Simulation summary

When monoclinic LaTa3O9 [C2/m, no. 12] is calculated with HSE06@PBE, the calculated electronic band gap is 4.2 eV. As measured, LaTa3O9 (perovskite) has a band gap of 3.87 eV.

When orthorhombic calcium bromide is calculated with GW (G0W0@LDA), the calculated electronic band gap is 6.8 eV.

We ran PET-MAD-S 1.6 (machine-learned potential) on orthorhombic CaPbZr2O6 [Pmm2, no. 25] (at p = 2.5 GPa) and found that its V/N is 14 Å^3/atom.

We ran PBE+D3(BJ) on rhombohedral SnSSe [R3m, no. 160] and found that its density ρ is 5.631 g cm⁻³, its average nearest-neighbor distance ⟨d_NN⟩ is 2.712 angstrom, its lattice parameter a is 3.730 angstrom, its c-axis lattice parameter is 16.87 angstrom and its mean Sn-site bond distance (CN = 6) is 2.728 angstrom.

We ran GGA-PBE on trigonal Cd3Zn3S4Se2 [P3m1, no. 156] (ε_biax = -2% in the (0001) plane) and found that its lattice strain perpendicular to the (0001) planes is 1.390 %.

When hexagonal tin dioxide (SnO2) [P6222, no. 180] is calculated with GGA-PBEsol, the average electron effective mass is 0.36 m_0. Experiment gives SnO2 (P42/mnm) an electron mass of 0.3 m_e (density-of-states).

When monoclinic CdMnSe2 [Cm, no. 8] (under uniaxial strain of +2.25% in the [001] direction) is calculated with GGA-PBEsol, the maximum local spin moment is 4.146 μB, the energy difference ΔE with respect to the unstrained lattice is 1.645 meV atom⁻¹ and the uniaxial stress σ (positive in tension) is 0.944 GPa.

We ran GW (G0W0@LDA) on tetragonal ordered AlP0.5Sb0.5 [P-4m2, no. 115] and found that its calculated electronic band gap is 1.1 eV.

We ran DFT-LDA on monoclinic RuCoAl2 [P21, no. 4] (+3% biaxial (100) strain at constant perpendicular cell length) and found that its average nearest-neighbor distance ⟨d_NN⟩ is 2.429 angstrom, its smallest first-neighbour distance of ruthenium is 2.467 angstrom and its maximum distance from Ru to its first-shell neighbors is 2.966 angstrom.

We ran r2SCAN meta-GGA on Sr2TiReO6 [Fm-3m] and found that its net magnetic moment μ is 0.2 μB/atom.

We ran DFT-LDA on VFeSb [F-43m] (on the lattice of NbFeSb) and found that its net magnetic moment μ is 0.0 μB/atom.

When KBiO3 [R-3c] is calculated with GGA-PBE, the ΔE_f is -1.1 eV/atom.